Computed values

monoclinic HfO2, As at the Hf position (AsHf), charge -2, spin 1/2, about C1 symmetry, nucleus: Hf with 7 O at 1.96 to 2.27 Å, 3.29 Å from the atom with the most spin
functional: DD-PBE0 on HSE06 geometries
remark: this charge is never the stable one; the isotropic part lacks core polarization
¹⁷⁷Hf Fermi contact hyperfine interaction: 5.41 MHz
¹⁷⁷Hf anisotropic hyperfine parameter b (A∥ = a + 2b): 0.90 MHz

HfSiO4 (space group No. 141), vacant Hf site (VHf), charge +2, spin 1, about C2 symmetry, nucleus: Hf with 8 O at 2.04 to 2.39 Å, 2.34 Å from the atom with the most spin, mean of 2 alike
functional: HSE
remark: the state is in doubt; the isotropic part lacks core polarization
¹⁷⁷Hf Fermi contact hyperfine interaction: -6.33 MHz
¹⁷⁷Hf anisotropic hyperfine parameter b (A∥ = a + 2b): -0.27 MHz

HfZrO4 (space group No. 7), oxygen divacancy (VO–VO), polar orthorhombic phase, Hf and Zr in alternate (001) planes, charge -1, spin 1/2, on the O site with 2 Hf and 2 Zr at a mean 2.19 Å and the O site with 2 Hf and 2 Zr at a mean 2.19 Å, about C1 symmetry, nucleus: Hf with 5 O at 2.03 to 2.21 Å, 3.31 Å from the atom with the most spin
functional: PBEsol on HSE06 geometries
remark: hardly checked against measurements for such a metal; this charge is never the stable one; the isotropic part lacks core polarization
¹⁷⁷Hf Fermi contact hyperfine interaction: 58.2 MHz
¹⁷⁷Hf anisotropic hyperfine parameter b (A∥ = a + 2b): 4.70 MHz